Calculated properties

We ran HSE on Y5ScWO12 [P1, triclinic] and found that its mean distance from Y to its 6 nearest neighbours is 2.284 Å.
We ran PET-OMAD-S (machine-learned potential) on Mo3Ge [P4/mmm] and found that its energy of formation is 0.08 eV per atom. Experimentally, Mo3Ge (Pm-3n) has a formation enthalpy of -21 kJ/mol.
When AgInSn [Ima2, orthorhombic] is calculated with DFT-LDA, the density of states within about 0.4 eV of the Fermi level is 0.407 states/eV per atom.
When Lu3InC2F4 [Cm, monoclinic] is calculated with GGA-PBEsol, the calculated band gap is 1.37 eV.